formula & case & theory & remark & ω$_{harm}$ (lowest mode of the band) [cm⁻¹] & ω$_{harm}$ (highest mode of the band) [cm⁻¹] \\
\hline
AlN(10$\bar{1}$0) with OH and H coadsorbed one per site on all first-layer Al and N atoms respectively & band of the O-H stretch of weakly hydrogen-bonded OH bonded to Al (3 modes per cell) at the reacting site before the step O-H* + SiMe3(NMe2) → O-SiMe3* + HNMe2, 0.9 nm² supercell & r²SCAN+rVV10 & - & 3751 & 3760 \\
bare Al(111) & band of the antisymmetric C-H stretch of CH3 bonded to Si (4 modes per cell) at the reacting site after the step SiMe3* → SiMe2* + Me* (earlier: SiMe3(NMe2) dissociates at its bond to NMe2), 1.1 nm² cell & r²SCAN+rVV10 & such values missed their lab check in r2SCAN+rVV10; the product may have lower forms & 3065 & 3098 \\